Simulation summary

RhHgF6 in #148 was studied in PBEsol, where its DOS near EF (about ±0.4 eV) equals 0.593 states/eV per atom, its spin polarization near EF equals -56.55 % and its highest spin magnetic moment among all atomic sites equals 0.570 Bohr magnetons.
A Ta_Hf center (6-fold site) in SnVHf10Sb4 in #5 (1 in 20) was studied in optB86b-vdW, where its DOS near EF (about ±0.4 eV) equals 0.809 states/eV per atom.
Within LC-ωPBE, a neutral v_C center (site 2 of 2) in Si8C7Ge in #216 (64-atom cell) (remark: doubtful) is found to have a total spin moment ms of the cell of 0.000 Bohr magnetons.
The (001) facet of InAu3 in #59 (20.5 Å film) was studied in OFR2 (remark: doubtful: it includes the strain energy of another functional's geometry), where its E_surf equals 0.69 J m⁻².